Computed values

formula	space group	system	theory	remark	result
trimolybdenum silicide	Pm-3n, cubic	substrate-free layer, 1.16 nm thick, parallel to the (100) plane, 9-layer slab, Mo/Si-terminated on both sides	PBEsol on rescaled r²SCAN geometries	not checked against measurements	E − E_bulk per atom (0 K, μ of excess atoms set to that of diamond-cubic Si) 0.388 eV per atom; excess energy per unit nominal surface area at 0 K with diamond-structure silicon as the reference for surplus atoms 2.50 J m⁻²
(110) CuBr	-	reaction Cu(py)* + pyridine(g) → Cu(py)2* (py = pyridine) at a top Cu atom (originally bonded to 3 Br), in-plane supercell area: 1.78 nm2	rev-vdW-DF2//r²SCAN+rVV10	not checked against measurements; the whole slab distorted, so it may not be the real surface	ΔE_rxn for the ligand-uptake step -0.75 eV
RuCl4* → RuCl3* + Cl* on Ru(0001) already carrying 11.8 × 10¹⁴ H adatoms/cm²	-	periodic surface cell of 1.02 square nanometres	optB88-vdW//rev-vdW-DF2	the same calculation in rev-vdW-DF2 missed its lab check on clean surfaces' barriers	activation energy (Ea) relative to the adsorbed reactant state 0.27 eV; transition-state energy relative to the gas-phase reactant -3.65 eV; TS energy shift, covered minus clean surface, gas-referenced 2.12 eV
clean Ir(111) surface	-	N atom (in C8H20N2Si; bonded to 2 C and Si) of reacted SiH2(NEt2)2 (split into C8H20N2Si (on Ir) and 2 × H (on Ir)), surface concentration Γ = 0.63 nm⁻²	r²SCAN+rVV10	other products may be lower	minimum N–C bond length 1.46 angstrom; max. N-C bond distance 1.47 angstrom; N–Si bond length 1.72 angstrom; Δz above the uppermost heavy atom of the adsorbate-free surface 3.4 angstrom
zircon-type hafnium silicate	-	Ir substituting for Hf	DFT-r2SCAN	this charge state isn't settled	nearest-neighbor Ir-O distance (charge state -5) 2.08 angstrom; Ir displacement from the ideal lattice site, charge state -5 0.76 angstrom
non-crystalline In-Ga oxide of metal composition In:Ga = 2:1	-	12 O atoms (those within 4 Å of the defect) at an O vacancy (charge 0; the missing O was bonded to 4 In; nearest metals In at 1.8 Å, In at 2.1 Å, In at 2.3 Å, In at 2.7 Å and Ga at 3.7 Å)	DFT-r2SCAN	not checked against measurements; a learned potential made the glass	initial-state ⟨EB(defect) − EB(no defect)⟩ for the O 1s level of the same atoms -0.05 eV
bromellite (beryllium oxide)	-	complex of B substituting for Be and B substituting for Be, minimum-energy configuration at every charge state	DFT-HSE06	not checked against measurements	lowest principal value of the force dipole tensor at defect charge q = -1, Fermi level at the top of the valence band (positive when it dilates the crystal) -1.0 eV; elastic dipole P_mid (intermediate eigenvalue, positive for outward expansion of the crystal), charge -1, EF = VBM 10.6 eV; largest principal value of the elastic dipole tensor in charge state -1 with the Fermi level at the VBM (positive for lattice expansion) 25.3 eV
HF attack on a Sc(OH)2(H2O)-OSc(OH)2(H2O) cluster representing Sc2O3 with Sc–O bond rupture in aqueous medium	-	3 additional explicit water molecules, 1 M etchant, pathway in which the metal first binds the incoming group	B3LYP-D4/C-PCM	this method missed its lab check; the metal has fewer neighbors than in many solids, so may react far more easily than its film; the metal may hold too few waters; ωB97M-V's barriers on metals are below measured ones; forms with a further bridge, which can be much lower, were left out	free-energy increase ΔG at 25 °C between the two states identified by ωB97M-V as setting the barrier 34.4 kJ/mol
periodic (111) heterostructure of alternating BaTiO3 and BaZrO3 perovskite layers	-	3 and 1 cation planes in turn, stress-free, space group Cm	HSE06 on r²SCAN+rVV10 geometries	not checked against measurements; functionals give different space groups	calculated E_gap 3.74 eV
hydroxylated bixbyite In2O3(111), with 3.4 bridging OH per nm²	-	reaction O-SnMe3* + H2O → O-SnMe2(OH)* + CH4 (co-reactant's ligand exchange; following O-H* + SnMe4 → O-SnMe3* + CH4; the grafted Sn is bonded to one O of the surface), 1.78 nm² cell	r²SCAN+rVV10	not checked against measurements	E_ads before reaction (negative = bound) -1.10 eV; net reaction energy including product desorption, from separated reactants to separated products -0.77 eV; best-site reaction energy including product desorption, from separated reactants to separated products (best of the sites found) -1.13 eV; pre-desorption reaction energy, from separated reactants to adsorbed products -1.08 eV; desorption energy of the gaseous product 0.31 eV
AlH(CH3)2 adsorbed on the CH3-precovered Al-terminated Al3Ta(110) surface (8.6 CH3/nm²)	-	periodic surface cell of 1.4 square nanometres	r²SCAN+rVV10//rev-vdW-DF2	the same calculation in rev-vdW-DF2 missed its lab check on clean surfaces; an adsorbed state may be short-lived; the layer has a lower arrangement that the search missed; it binds differently on the clean surface	ΔE_ads relative to the clean surface (positive = weaker adsorption) 1.38 eV
initially bare tetragonal SrTiO3(001), SrO-ended, after replacing 5.0 O per nm² by S	-	in-plane supercell area: 1.21 nm2	HSE06//r²SCAN+rVV10	-	vacuum level shift relative to the unmodified surface, referenced to the electrostatic potential deep in the slab 2.85 eV
zinc blende Zn0.67Mg0.33O with Na on 8.33% of the cation sites and compensating vacancies on 4.17% of the O sites	-	stress-free, one quasi-random Zn28Mg16Na4O46 cell	DFT-PBEsol	not checked against measurements	unit-cell dimension a 4.600 angstrom
Ru(PF3)4* → Ru(PF3)3* + PF3* on Al/Ru-terminated RuAl(110)	-	-	harmonic transition-state theory on RPBE//rev-vdW-DF2	-	log10 kf(200 °C) in s⁻¹ 9.4; log10 kf(300 °C) in s⁻¹ 10.0; log10 kf(400 °C) in s⁻¹ 10.5; common logarithm of the rate constant of the back reaction in s⁻¹ per site, at 300 °C and unit coverages -2.5
hydroxylated α-cristobalite SiO2(101) with 4.9 single silanols per nm²	-	reaction O-Zr(MeCp)2(OMe)* + O3 → O-Zr(MeCp)(OMe)(MeCpO3)* (oxidant's insertion; following O-H* + Zr(MeCp)2Me(OMe) → O-Zr(MeCp)2(OMe)* + CH4; the grafted Zr is bonded to one O of the surface), 1.63 nm² simulation cell	transition-state theory on r²SCAN+rVV10	not checked against measurements; one determinant describes ozone poorly	log10 r (r in s⁻¹ per free site), from the gas phase at 1 Torr and 400 °C 4.8; log10 k (s⁻¹) for barrier crossing from the adsorbed state, 100 °C 11.5; log10 k (s⁻¹) for barrier crossing from the adsorbed state, 200 °C 11.8; log10 k (s⁻¹) for barrier crossing from the adsorbed state, 300 °C 11.9; log10 k (s⁻¹) for barrier crossing from the adsorbed state, 400 °C 12.0
magnesium zinc oxide (MgZnO2)	Pmc2_1, orthorhombic	Co substituting for Mg, alloy with ordered site occupancies	DFT-r2SCAN	-	nearest-neighbor Co-O distance (charge state +2) 1.83 angstrom; Co displacement from the ideal lattice site, charge state +2 0.02 angstrom; nearest-neighbor Co-O distance (charge state +1) 1.88 angstrom; Co displacement from the ideal lattice site, charge state +1 0.00 angstrom; nearest-neighbor Co-O distance (charge state 0) 1.98 angstrom; Co displacement from the ideal lattice site, charge state 0 0.01 angstrom
anatase (titanium dioxide)	-	Cr substituting for Ti, spin magnetic moments of 1 and 2 μB in charge states +1 and 0, respectively	DD-r²SCAN	the host also self-traps holes; such values missed their lab check	vertical photoluminescence energy for hole capture at charge 0 0.28 eV; vertical valence-band-to-defect transition energy, initial charge +1 2.55 eV
4H-silicon carbide	-	complex of a Si-on-C antisite defect and a Si-on-C antisite defect, 4H polytype, charge +1, Cs symmetry, local vibrational mode: the 3rd highest of 3, in a phonon gap	HSE06 at r²SCAN's lattice	its lab check passed, but had no case like this	harmonic wavenumber ν̃ 650 cm^-1
MgO	Fm-3m	Pd on Mg's site, net spin 1 μB at charge +1 and 2 μB at charge 0	DD-r²SCAN	-	(1+/0) level relative to the valence band maximum 2.90 eV; (1+/0) level's depth below the conduction band minimum 5.72 eV
an O vacancy near the interface of amorphous Y2O3 on amorphous SiO2	-	0.7 Å into the amorphous Y2O3 from interface 1, total charge 0, reaction: the O vacancy + H2 → 2 H on its cations	r²SCAN+rVV10	one path at one site in one model; the H2 is bound to the site; not checked against measurements	activation energy of the reverse reaction 1.22 eV
rhodium silicide	Pnma, orthorhombic	vacancy-mediated Mg diffusion, at a Si lattice site with a paired Si vacancy, cell axes ordered b < a < c	PBEsol on r²SCAN geometries	not checked against measurements; activation energies built on it missed their lab check	migration barrier Em (∥ [010]) 1.02 eV; upper bound on the 3D migration barrier 2.01 eV; energy of the highest solute–vacancy exchange transition state above the lowest-energy solute–vacancy pair 0.44 eV
CHOH adsorbed on Mo(321) precovered with 2.4 (Cp) per nm²	-	1.67 nm² cell	r²SCAN+rVV10//rev-vdW-DF2	the same calculation in rev-vdW-DF2 missed its lab check on clean surfaces; the layer has a lower arrangement that the search missed	formation energy relative to CH4(g), H2O(g) and H2(g) 0.95 eV
the gas-phase dissociative electron attachment e⁻ + CoCp(C2Me2) → Co(C2Me2) + Cp⁻	-	C2Me2: 2-butyne	ωB97M-V//ωB97X-D3(BJ)	not checked against measurements; a ground state's spin is unsure	thermodynamic threshold energy at 0 K 2.36 eV
gaseous AsH2	-	name: arsenic dihydride	binary-encounter-Bethe (BEB) theory on G0W0 levels//ωB97X-D3(BJ)	not checked against measurements	total electron-impact ionization cross section at 70 eV 5.07 Å²; total electron-impact ionization cross section at 100 eV 4.62 Å²; total electron-impact ionization cross section at 200 eV 3.33 Å²; total electron-impact ionization cross section at 500 eV 1.81 Å²; total electron-impact ionization cross section at 1000 eV 1.07 Å²